MACE-MPA-0+D3(BJ) (machine-learned potential) predicts that Ba2LaRuO6 [P-1] has a formation energy per atom of -2.6 eV per atom.

HSE06 gives VPd$_3$ [#194] (biaxially strained by -0.75% in the (0001) plane) a DOS within ~0.2 eV of E$_F$ of 0.485 states/eV per atom, a spin polarization around the Fermi energy of 50.29 % and a largest atomic spin magnetic moment of 1.956 Bohr magnetons.

BEEF-vdW gives MnCoCu2Te4 [P-42m] a DOS within ~0.4 eV of E$_F$ of 0.630 states/eV per atom and a largest atomic spin magnetic moment of 3.332 Bohr magnetons.

MACE-MPA-0 (machine-learned potential) gives Pt9AlSn2 [P4/mmm] a second-order elastic constant C$_{44}$ of 71.10 GPa, an isotropic Poisson ratio (VRH) of 0.372, a longitudinal wave speed c$_L$ in a polycrystal of 4.122 km s⁻¹, a polycrystalline transverse sound velocity of 1.862 km s⁻¹ and a Debye temperature Θ$_D$ from the average sound velocity of 247.2 K.

MEAM (force field) predicts that FeCoNi$_6$ [#63] (biaxially strained by +1% in the (010) plane) has a strain energy per atom of 1.568 meV per atom and a mean in-plane stress (negative in compression) of 2.229 GPa.

GGA-PBEsol predicts that SrHg$_2$Ga$_2$ [#129] has a volume per atom of 23 Å³ per atom.

r²SCAN gives MgHf$_2$Ni$_4$Al [#164] a formation energy per atom of -0.5 eV per atom.

GGA-PBEsol gives SrPtGa$_2$Si [#107] (at 2.5 gigapascals) a DOS within ~0.2 eV of E$_F$ of 0.388 states/eV per atom.

PET-MAD-S 1.6+D3(BJ) (machine-learned potential) gives Hf2TiS4Se2 [P3m1] a lowest optical phonon frequency at Γ (imaginary shown as negative) of 18.68 cm-1.

HSE06 gives LaCoSb [#109] (remark: doubtful: it relaxed to a cell whose proportions differ from the given one's by over 8%; without LO-TO splitting) a highest optical phonon frequency at Γ of 251 cm-1.

r²SCAN gives TiCo2NiSi5 [P3m1] (+0.8% uniaxial strain along [11-20]) a reflectance R at λ = 589 nm of 40.85 %, an optical constant n at 589 nm of 3.701, a 589 nm extinction coefficient of 1.711, an optical constant n at 193 nm of 1.913 and a 193 nm extinction coefficient of 2.795.

GGA-PBEsol predicts that SrSn2Se3 [Immm] has a hole eff. mass (directional harmonic avg.) of 0.126 m_e.

LDA gives BiCrBr$_6$ [#5] a net spin moment of 0.4 μ_B/atom.

r2SCAN+rVV10 gives TiW$_2$NiSi$_4$ [#6] (ε_[010] = +1.2%, uniaxial) a DOS within ~0.2 eV of E$_F$ of 0.608 states/eV per atom, a strain energy per atom of 0.622 meV per atom and a longitudinal stress in uniaxial tension (+) or compression (−) of 1.248 GPa.

GGA-PBEsol gives Co$_3$RuNi$_4$Si$_4$ [#6] (remark: doubtful: the cells may be in different spin or electronic states, so their differences needn't come from the stated change) a DOS within ~0.4 eV of E$_F$ of 0.779 states/eV per atom.

PET-MAD-S 1.6 (machine-learned potential) predicts that Sr$_2$Cu$_3$O$_5$ [#71] (biaxially strained by -2.25% in the (001) plane) has a strain energy per atom of 9.137 meV per atom and a mean in-plane stress (negative in compression) of -5.487 GPa.

optB88-vdW predicts that Ag$_2$MgSiO$_4$ [#82] (at 6 gigapascals) has a m$_e$* of 0.39 m_e.

rSCAN gives NiCu [Pm-3m] a volume per atom of 11 Å³ per atom.

GGA-PBEsol predicts that KNaCu$_2$S$_2$ [#58] (remark: doubtful: it relaxed to a cell whose proportions differ from the given one's by over 8%) has a volume per atom of 19 Å³ per atom.

GLLB-SC predicts that Mg$_4$SnSiO$_8$ [#156] has a m$_e$* of 0.54 m_e.

HISS gives FePd$_8$Cu$_2$ [#12] (biaxially strained by +2% in the (001) plane) a DOS within ~0.4 eV of E$_F$ of 0.354 states/eV per atom, a spin polarization around the Fermi energy of -49.79 % and a largest atomic spin magnetic moment of 3.659 Bohr magnetons.

LAK gives CdHfSi$_2$O$_7$ [#5] a volume per atom of 12 Å³ per atom.

GGA-PBEsol predicts that Cs3K3P2 [R-3m] has a formation energy per atom of -0.1 eV per atom.

LDA predicts that MnNi$_6$ [#12] has a net spin moment of 0.7 μ_B/atom.

GGA-PBEsol predicts that NbWMo [#12] (at 4 gigapascals) has a volume per atom of 16 Å³ per atom.

HSEsol predicts that FeCo$_4$Pt$_6$Zn [#25] has a theoretical VBM–CBM gap of 0.0 eV.

PBEsol+DMFT gives FeIr$_4$In$_3$ [#123] (biaxially strained by +2.4% in the (001) plane) a theoretical VBM–CBM gap of 0.0 eV.

PBEsol+DMFT gives RuCu$_5$Pd$_3$ [#44] a largest paramagnetic-state d-shell local moment at long times of 0.878 Bohr magnetons, a largest instantaneous d-shell moment m$_{inst}$ of 1.686 Bohr magnetons and a mass enhancement factor of 1.485.

rev-vdW-DF2 gives In3GaTeSe2S [Cm] (Cm order with 0% unlike pairs) a formation energy per atom of -0.5 eV per atom.

SevenNet-0 (machine-learned potential) gives Sr2ScTaO6 [P4/mmm] a second-order elastic constant C$_{44}$ of 62.82 GPa, an isotropic Poisson ratio (VRH) of 0.267, a longitudinal wave speed c$_L$ in a polycrystal of 6.550 km s⁻¹, a polycrystalline transverse sound velocity of 3.692 km s⁻¹ and a Debye temperature Θ$_D$ from the average sound velocity of 511.5 K.

HSE06 gives CaCu2SiSe3Te [Ama2] a theoretical VBM–CBM gap of 2.0 eV.

GGA-PBEsol predicts that CdNbO3 [R-3] has a reflectance R at λ = 589 nm of 19.88 %, an optical constant n at 589 nm of 2.027, a 589 nm extinction coefficient of 0.978, an optical constant n at 193 nm of 1.723 and a 193 nm extinction coefficient of 1.179.